Simulation summary

compound	system	theory	remark	conversion-step reaction energy (negative = exothermic) [eV]
clean surface of amorphous HfO₂	reaction Hf* + 2 BBr3(g) → [2 B in Hf's place, with 2 Br adsorbed]* + HfBr4(g) at a top Hf atom (originally bonded to 5 O), 1.19 nm^2 surface supercell	rev-vdW-DF2//r2SCAN+rVV10	not checked against measurements; one patch of a glass that a learned potential made; the new atom lies far from the old one's site	-4.38
bare (10-10) surface of wurtzite ZnO	reaction Zn* + GaCl3(g) → [1 Ga in Zn's place, with 1 Cl adsorbed]* + ZnCl2(g) at a top Zn atom (originally bonded to 3 O), 1.34 nm^2 surface supercell	HSE06-D3(BJ)//r2SCAN+rVV10	not checked against measurements	-1.46
uncovered (110) surface of TiO₂ in the rutile structure	reaction Ti* + WCl6(g) → [1 W in Ti's place, with 2 Cl adsorbed]* + TiCl4(g) at a top Ti atom (originally bonded to 5 O), 1.15 nm^2 surface supercell	rev-vdW-DF2//r2SCAN+rVV10	not checked against measurements; sensitive to the slab's thickness	-1.10
clean α-Al₂O₃(0001) surface	reaction Al* + ZrCl4(g) → [1 Zr in Al's place, with 1 Cl adsorbed]* + AlCl3(g) at a top Al atom (originally bonded to 3 O), 1.37 nm^2 surface supercell	rev-vdW-DF2//r2SCAN+rVV10	not checked against measurements	-0.36
(111)-oriented bixbyite In₂O₃ with a clean surface	reaction In* + TaCl5(g) → [1 Ta in In's place, with 2 Cl adsorbed]* + InCl3(g) at a top In atom (originally bonded to 5 O), 1.78 nm^2 surface supercell	ωB97M-V//r2SCAN+rVV10	not checked against measurements	-4.44
bare (010) face of beta-phase Ga₂O₃	reaction Ga* + NbCl5(g) → [1 Nb in Ga's place, with 2 Cl adsorbed]* + GaCl3(g) at a top Ga atom (originally bonded to 3 O), 1.37 nm^2 surface supercell	RPBE//r2SCAN+rVV10	not checked against measurements; the surface is metastable, as it has a lower form	-4.10
bare MgO(100) surface	reaction Mg* + GaCl3(g) → [1 Ga in Mg's place, with 1 Cl adsorbed]* + MgCl2(g) at a top Mg atom (originally bonded to 5 O), 1.41 nm^2 surface supercell	HSE06-D3(BJ)//r2SCAN+rVV10	not checked against measurements	0.41
bare CoO(100) surface	reaction Co* + TiCl4(g) → [1 Ti in Co's place, with 2 Cl adsorbed]* + CoCl2(g) at a top Co atom (originally bonded to 5 O), 1.42 nm^2 surface supercell	r2SCAN+rVV10	not checked against measurements; a structure isn't fully relaxed	-1.12
ZrO₂(-111) (monoclinic phase, bare surface)	reaction Zr* + 2 AlCl3(g) → [2 Al in Zr's place, with 2 Cl adsorbed]* + ZrCl4(g) at a top Zr atom (originally bonded to 6 O), 1.33 nm^2 surface supercell	ωB97M-V//r2SCAN+rVV10	not checked against measurements	-3.21